Simulation summary

DFT-PBE run on Co1 Na2 O4 Sn1 (C2/m), cobalt-site aluminum (Al_{Co}), 1-in-4 replacement finished: total magnetization of the cell = 8.074 μ_B, highest spin magnetic moment among all atomic sites = 2.321 μ_B
DFT-r2SCAN run on O1 Pa1 S1 (110) surface (F-43m), 6.3 Å thick layer finished: surface energy per unit area = 0.3 J/m²
HSE06@PBE run on In2SeS (P3m1), sheet, 1 layer (remark: doubtful) finished: electron affinity χ = 4.3 eV
r2SCAN+rVV10 run on PdNiGeSi (P21), (001) surface, 5.6 Å film (remark: doubtful: it includes the strain energy of another functional's geometry) finished: surface energy per unit area = 1.2 J/m²